Computed values

SiGe in #186 by SCAN+rVV10 => volume 21 Å³ per atom